Calculated properties

According to r2SCAN+rVV10, stannite-type silver zinc tin sulfide (110) has a surface energy per unit area of 0.62 J/m². According to r²SCAN, MgZn4Zr3 (314) (I4/mmm) has a surface energy per unit area of 1.71 J/m². According to r²SCAN, the (001) surface of Pd15PtCd4 (P4/mmm) has a surface energy per unit area of 1.42 J/m². At the GGA-PBEsol level, BaCo2Ge2 (001) (I4/mmm) (no spin) shows a surface energy per unit area of 0.88 J/m².